compound; system; method; remark; result
MoOI2/Mo(321); -; rev-vdW-DF2; "a bond is so stretched that an adsorbate may be little more than its pieces; some starts fell apart, so it may be short-lived"; "zero-point energy change on adsorption 0.01 eV; net Bader charge on the adsorbate -1.52 e; work function change on adsorption (one adsorbate per 1.11 nm²) -0.10 eV; highest harmonic wavenumber of the adsorbate 495 cm-1"
CH3CHNCH3 adsorbed on Ru/Si-terminated CsCl-type RuSi(110); -; rev-vdW-DF2; -; "zero-point energy change on adsorption 0.05 eV; net Bader charge on the adsorbate 0.06 e; work function change on adsorption (one adsorbate per 0.97 nm²) -1.40 eV; highest harmonic wavenumber of the adsorbate 3042 cm-1"
Al(C2H5)2Cp adsorbed on Al-terminated γ-TiAl(110); -; rev-vdW-DF2; some starts fell apart, so it may be short-lived; "zero-point energy change on adsorption 0 eV; net Bader charge on the adsorbate -0.83 e; work function change on adsorption (one adsorbate per 1.83 nm²) -0.28 eV; highest harmonic wavenumber of the adsorbate 3139 cm-1"
SiH2Cl2 adsorbed on Si-terminated C49-TiSi2(021) (axes a < c < b); -; rev-vdW-DF2; some starts fell apart, so it may be short-lived; "zero-point energy change on adsorption 0.02 eV; net Bader charge on the adsorbate -0.04 e; work function change on adsorption (one adsorbate per 1.36 nm²) -0.21 eV; highest harmonic wavenumber of the adsorbate 2216 cm-1"
BHCl2/Rh(211); -; rev-vdW-DF2; some starts fell apart, so it may be short-lived; "zero-point energy change on adsorption -0.02 eV; net Bader charge on the adsorbate -0.23 e; work function change on adsorption (one adsorbate per 1.07 nm²) -0.02 eV; highest harmonic wavenumber of the adsorbate 1692 cm-1"
SiH2I2 adsorbed on Mo/Si-terminated tetragonal MoSi2(110); -; rev-vdW-DF2; -; "zero-point energy change on adsorption -0.05 eV; net Bader charge on the adsorbate -0.58 e; work function change on adsorption (one adsorbate per 1.25 nm²) 0.13 eV; highest harmonic wavenumber of the adsorbate 2093 cm-1"
Al(CH3)Br2 adsorbed on Al/Sc-terminated Al3Sc(111); -; rev-vdW-DF2; some starts fell apart, so it may be short-lived; "zero-point energy change on adsorption 0 eV; net Bader charge on the adsorbate -0.85 e; work function change on adsorption (one adsorbate per 1.16 nm²) 0.14 eV; highest harmonic wavenumber of the adsorbate 3016 cm-1"
Al(CH3)Cl2/θ-CuAl2(001) (Al-terminated); -; rev-vdW-DF2; -; "zero-point energy change on adsorption 0.01 eV; work function change on adsorption (one adsorbate per 1.46 nm²) 0.22 eV; highest harmonic wavenumber of the adsorbate 3012 cm-1"
Al(CH2CHCH2)I2 adsorbate on the Al/Co-terminated CoAl(110) facet; -; rev-vdW-DF2; "an adsorbate has partly split; close to its periodic image, so may depend on the cell's size; some starts fell apart, so it may be short-lived"; "zero-point energy change on adsorption -0.04 eV; net Bader charge on the adsorbate -0.47 e; work function change on adsorption (one adsorbate per 0.91 nm²) -1.04 eV; highest harmonic wavenumber of the adsorbate 3019 cm-1"
SiH3I on Si-terminated tetragonal WSi2(112); -; rev-vdW-DF2; -; "zero-point energy change on adsorption 0.02 eV; net Bader charge on the adsorbate 0.07 e; work function change on adsorption (one adsorbate per 1.24 nm²) -0.44 eV; highest harmonic wavenumber of the adsorbate 2194 cm-1"
NbBr5 adsorbate on NbSi2(10-12), Si-terminated; -; rev-vdW-DF2; some starts fell apart, so it may be short-lived; "zero-point energy change on adsorption 0.01 eV; net Bader charge on the adsorbate -1.18 e; work function change on adsorption (one adsorbate per 1.53 nm²) 0.51 eV; highest harmonic wavenumber of the adsorbate 217 cm-1"
CH3CH2NHCH3/Ni(111); -; rev-vdW-DF2; -; "zero-point energy change on adsorption 0.05 eV; net Bader charge on the adsorbate 0.10 e; work function change on adsorption (one adsorbate per 0.85 nm²) -1.32 eV; highest harmonic wavenumber of the adsorbate 3269 cm-1"
CH3NCO/Ru(10-11); -; rev-vdW-DF2; -; "zero-point energy change on adsorption 0 eV; net Bader charge on the adsorbate -0.68 e; work function change on adsorption (one adsorbate per 0.93 nm²) -0.07 eV; highest harmonic wavenumber of the adsorbate 3045 cm-1"
adsorbed Zn atom on Cu(111); -; rev-vdW-DF2; -; "zero-point energy change on adsorption 0.02 eV; net Bader charge on the adsorbate 0.19 e; work function change on adsorption (one adsorbate per 0.9 nm²) -0.43 eV; highest harmonic wavenumber of the adsorbate 142 cm-1"
Al(EtCp) adsorbed on Al/Ni-terminated NiAl(110); -; rev-vdW-DF2; -; "zero-point energy change on adsorption 0.04 eV; net Bader charge on the adsorbate 0.79 e; work function change on adsorption (one adsorbate per 0.94 nm²) -0.99 eV; highest harmonic wavenumber of the adsorbate 3151 cm-1"
SiI3CH2CHCH2 adsorbate on CoSi2(111), Si-terminated; -; rev-vdW-DF2; -; "zero-point energy change on adsorption 0.01 eV; net Bader charge on the adsorbate -0.64 e; work function change on adsorption (one adsorbate per 1.12 nm²) -0.38 eV; highest harmonic wavenumber of the adsorbate 3010 cm-1"
cyclo-[CH(CH2CH3)CH2CH2CH2CH2] on Si-terminated NiSi2(111); -; rev-vdW-DF2; -; "zero-point energy change on adsorption 0 eV; net Bader charge on the adsorbate -0.06 e; work function change on adsorption (one adsorbate per 1.15 nm²) -0.15 eV; highest harmonic wavenumber of the adsorbate 3005 cm-1"
SiHI3 bound to the Si-terminated (210) face of TiSi (unit cell with b < c < a); -; rev-vdW-DF2; "an adsorbate has partly split; some starts fell apart, so it may be short-lived"; "zero-point energy change on adsorption -0.02 eV; net Bader charge on the adsorbate -1.08 e; work function change on adsorption (one adsorbate per 0.97 nm²) 0.07 eV; highest harmonic wavenumber of the adsorbate 2086 cm-1"
F(ads) on CoSi(100), Co/Si-terminated; -; rev-vdW-DF2; -; "zero-point energy change on adsorption 0.05 eV; net Bader charge on the adsorbate -0.86 e; work function change on adsorption (one adsorbate per 1.17 nm²) 0.24 eV; highest harmonic wavenumber of the adsorbate 582 cm-1"
CH3Cl/Ir(111); -; rev-vdW-DF2; -; "zero-point energy change on adsorption 0.03 eV; net Bader charge on the adsorbate 0.11 e; work function change on adsorption (one adsorbate per 1.03 nm²) -0.93 eV; highest harmonic wavenumber of the adsorbate 3082 cm-1"
CH2CCH2* on the Ni-terminated δ-Ni2Si(100) surface (axes b < a < c); -; rev-vdW-DF2; -; "zero-point energy change on adsorption 0.06 eV; net Bader charge on the adsorbate -0.29 e; work function change on adsorption (one adsorbate per 1.05 nm²) -0.40 eV; highest harmonic wavenumber of the adsorbate 3071 cm-1"
SiH2Br2 adsorbate on Mo3Si(110), Si-terminated; -; rev-vdW-DF2; some starts fell apart, so it may be short-lived; "zero-point energy change on adsorption -0.02 eV; net Bader charge on the adsorbate -0.50 e; work function change on adsorption (one adsorbate per 1.35 nm²) 0.28 eV; highest harmonic wavenumber of the adsorbate 1511 cm-1"
Al(CH3)2F/W(110); -; rev-vdW-DF2; "a bond is so stretched that an adsorbate may be little more than its pieces; some starts fell apart, so it may be short-lived"; "zero-point energy change on adsorption -0.02 eV; net Bader charge on the adsorbate -0.35 e; work function change on adsorption (one adsorbate per 1.14 nm²) -0.06 eV; highest harmonic wavenumber of the adsorbate 2974 cm-1"
H2 adsorbate on the N/Ti-terminated TiN(100) facet; -; rev-vdW-DF2; -; "zero-point energy change on adsorption 0.09 eV; net Bader charge on the adsorbate -0.02 e; work function change on adsorption (one adsorbate per 1.07 nm²) -0.12 eV; highest harmonic wavenumber of the adsorbate 4080 cm-1"
Co(tmeda)Cl2 adsorbed on Co(0001); tmeda: tetramethylethylenediamine; rev-vdW-DF2; "a bond is so stretched that an adsorbate may be little more than its pieces; some starts fell apart, so it may be short-lived"; "zero-point energy change on adsorption 0.02 eV; net Bader charge on the adsorbate -0.45 e; work function change on adsorption (one adsorbate per 1.33 nm²) -1.74 eV; highest harmonic wavenumber of the adsorbate 3057 cm-1"
Al(CH3O)Cl2 adsorbed on Al-terminated Al3Ta(110); -; rev-vdW-DF2; -; "zero-point energy change on adsorption 0.02 eV; net Bader charge on the adsorbate -0.94 e; work function change on adsorption (one adsorbate per 1.4 nm²) 0.16 eV; highest harmonic wavenumber of the adsorbate 3023 cm-1"
Al(CH3CH(CH2)CH3)2Cp adsorbed on Al-terminated Al3Ti(110); -; rev-vdW-DF2; -; "zero-point energy change on adsorption 0.01 eV; net Bader charge on the adsorbate -0.09 e; work function change on adsorption (one adsorbate per 1.87 nm²) -0.61 eV; highest harmonic wavenumber of the adsorbate 3134 cm-1"
AlClI2 adsorbate on the Al/Ir-terminated IrAl(110) facet; -; rev-vdW-DF2; -; "zero-point energy change on adsorption 0.01 eV; net Bader charge on the adsorbate 0.41 e; work function change on adsorption (one adsorbate per 1.02 nm²) 0.12 eV; highest harmonic wavenumber of the adsorbate 527 cm-1"
Si-terminated PtSi(011) slab (axes b < a < c) carrying adsorbed SiClF3; -; rev-vdW-DF2; -; "zero-point energy change on adsorption 0.02 eV; net Bader charge on the adsorbate -0.05 e; work function change on adsorption (one adsorbate per 1.58 nm²) 0.00 eV; highest harmonic wavenumber of the adsorbate 961 cm-1"
C2H2 on N-terminated ε-TaN(10-11); -; rev-vdW-DF2; -; "zero-point energy change on adsorption 0.08 eV; net Bader charge on the adsorbate -1.24 e; work function change on adsorption (one adsorbate per 1.12 nm²) -0.05 eV; highest harmonic wavenumber of the adsorbate 3055 cm-1"
SiClI3 adsorbed on Si-terminated ZrSi2(021) (axes c < a < b); -; rev-vdW-DF2; some starts fell apart, so it may be short-lived; "zero-point energy change on adsorption -0.01 eV; net Bader charge on the adsorbate -0.35 e; work function change on adsorption (one adsorbate per 0.92 nm²) -0.30 eV; highest harmonic wavenumber of the adsorbate 503 cm-1"
Al(CH3)2Cl adsorbed on Al/Rh-terminated RhAl(110); -; rev-vdW-DF2; -; "zero-point energy change on adsorption 0.03 eV; net Bader charge on the adsorbate 0.17 e; work function change on adsorption (one adsorbate per 1.01 nm²) -0.12 eV; highest harmonic wavenumber of the adsorbate 3015 cm-1"